DFT results

| compound | space group | method | barrier to sliding [meV/Å²] | barrier to sliding, at the harder gap if there are two [meV/Å²] |
|---|---|---|---|---|
| Nb3S2 | I4/mmm, #139 | rev-vdW-DF2 | 10.95 | 10.95 |